Calculated properties

Task: estimate the HSE06 result for Cr at the Al position in wurtzite aluminium nitride in P6$_3$mc (charge state -1, 4 unpaired electrons).
Answer: minimum chromium–nitrogen separation r$_{min}$ 2.02 Å, k$_{stretch}$(Cr–N) for the nearest N 8.9 eV/Å², 2nd to 4th shortest Cr–N interatomic distance 2.06 Å and Cr–N stretching force constant for the 2nd to 4th nearest N atoms 4.9 eV/Å²